* Ba2Pd3Si5 in Ibam, #72: r2SCAN meta-GGA nearest neighbours (Si–Si) 2.48 Å, nearest neighbours (Pd–Si) 2.49 Å, nearest neighbours (Ba–Si) 3.35 Å
* ScCuZn3 in P21/m, #11: r2SCAN meta-GGA nearest neighbours (Zn–Zn) 2.46 Å, nearest neighbours (Cu–Zn) 2.48 Å, nearest neighbours (Sc–Zn) 2.81 Å
* HfCo2Sn2 in Pmmn, #59: r2SCAN meta-GGA nearest neighbours (Co–Sn) 2.61 Å, nearest neighbours (Hf–Co) 2.63 Å
* C11H12FIN4O3 in P1, #1: r2SCAN+rVV10 nearest neighbours (C–O) 1.42 Å, nearest neighbours (C–I) 2.07 Å
* C10H18BrNO4S in P21: r2SCAN+rVV10 nearest neighbours (H–N) 1.03 Å, nearest neighbours (C–H) 1.09 Å, nearest neighbours (C–O) 1.21 Å, nearest neighbours (O–S) 1.46 Å, nearest neighbours (C–C) 1.50 Å, nearest neighbours (C–Br) 1.96 Å
* AlSnS2 in I4/mcm, #140: r2SCAN meta-GGA nearest neighbours (Al–S) 2.29 Å, nearest neighbours (Sn–S) 2.99 Å
* Sc3Ni4As4 in Pm, #6: r2SCAN meta-GGA nearest neighbours (Ni–As) 2.32 Å, nearest neighbours (Sc–As) 2.68 Å, nearest neighbours (Sc–Ni) 2.70 Å
* Zn7O2(AsO6)(AsO4) in Imma, #74: r2SCAN meta-GGA nearest neighbours (As–O) 1.70 Å, nearest neighbours (Zn–O) 1.93 Å
* YPt2Sn2 in P4/nmm, #129: r2SCAN meta-GGA nearest neighbours (Pt–Sn) 2.56 Å, nearest neighbours (Y–Sn) 3.35 Å
* Mg2Ni6C in P4/mmm, #123: r2SCAN meta-GGA nearest neighbours (Ni–C) 1.87 Å, nearest neighbours (Ni–Ni) 2.52 Å, nearest neighbours (Mg–Ni) 2.53 Å
* La3HfP5 in P63/mcm, #193: r2SCAN meta-GGA nearest neighbours (Hf–P) 2.63 Å, nearest neighbours (La–P) 2.97 Å, nearest neighbours (P–P) 2.99 Å
* HfCo6Si4 in P-6m2: r2SCAN meta-GGA nearest neighbours (Co–Si) 2.24 Å, nearest neighbours (Hf–Si) 2.83 Å
* Ag4Zn5Al2 in P2/m: r2SCAN meta-GGA nearest neighbours (Ag–Zn) 2.67 Å, nearest neighbours (Zn–Al) 2.69 Å
* ZnFeSnF6 in C2, #5: r2SCAN+U nearest neighbours (Fe–F) 1.98 Å, nearest neighbours (Zn–F) 2.01 Å, nearest neighbours (Sn–F) 2.26 Å
* Zr2AuSb3 in P-4m2: r2SCAN meta-GGA nearest neighbours (Au–Sb) 2.83 Å, nearest neighbours (Zr–Sb) 2.98 Å
* Nb2PtSe6 in C2/m, #12: r2SCAN+rVV10 nearest neighbours (Pt–Se) 2.51 Å, nearest neighbours (Nb–Se) 2.58 Å
* Bi2SeSI2 in Pm, #6: r2SCAN+rVV10 nearest neighbours (Bi–S) 2.67 Å, nearest neighbours (Bi–Se) 2.80 Å, nearest neighbours (Bi–I) 3.23 Å
* Sc6P2Se3S in C2/m, #12: r2SCAN meta-GGA nearest neighbours (Sc–P) 2.57 Å, nearest neighbours (Sc–S) 2.61 Å, nearest neighbours (Sc–Se) 2.77 Å
* Mo5Mn5Si6 in Amm2, #38: r2SCAN meta-GGA nearest neighbours (Mn–Mn) 2.43 Å, nearest neighbours (Mn–Si) 2.46 Å, nearest neighbours (Mo–Si) 2.46 Å
* TmLuS2Br2 in Pmm2, #25: r2SCAN+rVV10 nearest neighbours (Lu–S) 2.66 Å, nearest neighbours (Tm–S) 2.66 Å, nearest neighbours (Lu–Br) 2.75 Å, nearest neighbours (Tm–Br) 2.76 Å
* Th2PtP2 in P63/mmc, #194: r2SCAN meta-GGA nearest neighbours (Pt–P) 2.41 Å, nearest neighbours (Th–P) 2.92 Å
* MgZr3N in Pm-3m: r2SCAN meta-GGA nearest neighbours (Zr–N) 2.26 Å, nearest neighbours (Mg–Zr) 3.19 Å
* PbAcCu2F8 in I-4: r2SCAN+U nearest neighbours (Cu–F) 1.98 Å, nearest neighbours (Ac–F) 2.48 Å, nearest neighbours (Pb–F) 2.51 Å
* HfZr2 in Cmcm: r2SCAN meta-GGA nearest neighbours (Hf–Hf) 3.15 Å, nearest neighbours (Hf–Zr) 3.16 Å, nearest neighbours (Zr–Zr) 3.17 Å